DFT results

PET-OMat-S (machine-learned potential) gives CoPtPdAg [Pmmm] a lowest ω$_{opt}$(Γ) (< 0 if imaginary) of 103.8 1/cm.
PET-OMat-S (machine-learned potential) gives InGa$_7$P$_8$ [P3m1] a volume of 21.6 Å^3/atom.
PET-OMAD-S (machine-learned potential) predicts that WCu [P4/mmm] (-2% biaxial strain in the (001) plane) has a strain energy per atom of 11.96 meV atom⁻¹ and a mean in-plane stress (negative in compression) of -7.182 GPa.
r2SCAN predicts that SrScCu$_{10}$ [P6/mmm] has a density of electronic states g(E) within roughly 0.4 eV on either side of the Fermi level of 0.467 states/eV per atom.